compound & symmetry & case & functional & remark & mean electron effective mass [m_e] & observed \\
\hline
MgCdZnO₃ & P3m1 & uniaxial [11̄00] strain of +0.75% & WC & - & 0.19 & - \\
Ba₂ZrPbO₆ & P4/mmm & - & PBEsol & - & 0.21 & - \\
matlockite-type SrFCl & P4/nmm & - & WC & - & 0.55 & - \\
YScGaN3 & P3m1 & +1.5% biaxial strain in the (0001) plane & WC & - & 0.36 & - \\
SnGeSSe & - & sheet, uniaxial strain of +2% parallel to the shortest primitive vector & PBEsol & - & 0.16 & - \\
ZrTi₃O₈ & P2 & under uniaxial strain of +1.6% in the [001] direction, other dimensions fixed & PBEsol & doubtful & 3.68 & - \\
LaSO & Cmce & uniaxial [100] strain of -0.75% & PBEsol+D3(BJ) & - & 0.63 & - \\
YInTe2Cl2 & - & sheet, +1.2% biaxial strain in its plane & GLLB-SC & - & 0.86 & - \\
14H-SiC & P3m1 & - & GLLB-SC & - & 0.49 & SiC (phase not stated): electron mass = 0.6 m_e \\
WMo₃O₈ & P6̄m2 & - & PBE & - & 0.64 & - \\
WMo₃O₁₂ & - & sheet, under an in-plane biaxial strain of -1% & PBE & - & 0.58 & - \\
GaAlO₃ & P2₁ & uniaxial [100] strain of +0.75% & PBE & - & 0.41 & - \\
herzenbergite (stannous sulfide) & - & - & revPBE & - & 0.19 & electron mass = 0.45 m_e (orthorhombic, density-of-states) \\
arsenic & - & sheet & revTPSS & - & 0.40 & - \\
berlinite aluminium orthophosphate & - & +2.4% [11̄00]/[112̄0] shear strain & optB88-vdW & - & 0.54 & - \\
MgFBr & P63/mmc & -1.2% uniaxial strain along [1-100] & LAK & - & 0.39 & - \\
Sc3Al2GaN6 & Pmm2 & on the lattice of Sc3Al2InN6 & mBJ & - & 0.52 & - \\
WMoSe4 & - & sheet, +3% biaxial strain in its plane & r2SCAN & - & 0.36 & - \\
Na2Nb2O3Se3 & R3 & - & PBE & - & 0.98 & - \\
cubic PbZrO3 & Pm-3m & - & PBE & - & 0.28 & - \\
InTaN₂O & C2/m & pressure: 6 GPa & PBEsol & doubtful & 0.37 & - \\
GeInSb₃S₇ & P3m1 & - & rVV10 & - & 0.23 & - \\
In₆WO₁₂ & R3̄ & - & PBEsol & - & 0.25 & - \\
Zr3PtS8 & R-3m & - & r2SCAN & - & 0.44 & - \\